Calculations on a surface O atom (bonded to 2 Zn, and to Si of the adsorbate; 1.1 Å below the adsorbate-free surface's top heavy atom) beside intact adsorbed SiHCl3 on a-InGaZnO4 (6.9 OH/nm²) (adsorbate coverage of 0.86 per nm²) with r²SCAN+rVV10 (remark: one small patch, and a learned potential made the glass; the surface is metastable, as it has a lower form; at best metastable, as a reacted form is lower; a bond of the surface opens) yield a minimum bond distance r_min(O–Zn) of 1.92 angstrom, a longest O-Zn bond distance of 1.96 angstrom and a r(O_surf–Si_ads) of 1.62 angstrom. Calculations on the Ge–C complex (Ge_In–C_O) in cubic indium oxide (charge state +3, C1 symmetry) with HSE06 at r²SCAN's lattice yield an average C–O bond length over 2 bonds to the defect C of 1.277 angstrom. Calculations on hydrolysis of the Si–Sn bond in the SiGeSn cluster model SiH2(OH)-SnH3 by H2O in aqueous solution (direct mechanism in pure water, no adduct, 3 extra explicit H2O) with ωB97M-V/C-PCM//B3LYP-D4 (remark: this method missed its lab check) yield a reactant-complex free energy at 25 °C, referenced to the free reactants of 21.2 kJ mol⁻¹, a free energy of TS1 with respect to the isolated reactants at 25 °C (Si–O bond forming, Si–Sn bond breaking, hydrogen transfer) of 59.0 kJ mol⁻¹, a ΔG(separated reactants → intermediate) at 25 °C, with the bond cleaved and a new substituent on the central atom of 32.1 kJ mol⁻¹, a G(TS2) − G(separated reactants) for H transfer at 25 °C of 31.9 kJ mol⁻¹ and a relative Gibbs energy of the post-reaction complex (25 °C, separated reactants as zero) of -62.0 kJ mol⁻¹. Calculations on a Zn atom (bonded to 5 O; 3.56 Å from the defect) at an O vacancy holding one H (charge +1; as H on metal; the missing O was bonded to 3 In; nearest metals In at 2.0 Å, In at 2.0 Å, In at 2.2 Å, Ga at 3.5 Å and Zn at 3.7 Å) in amorphous phase of In-Ga-Zn-O with 3:1:2 cation stoichiometry with LAK on r²SCAN geometries (remark: such values missed their lab check; a learned potential made the glass) yield a C_Q(⁶⁷Zn) of 14.1 MHz.